Computed values

NbO-type WN was studied in r2SCAN, where its transition temperature Tc calculated with μ* set to 0.10 equals 3.7 K and its transition temperature Tc calculated with μ* set to 0.16 equals 1.5 K.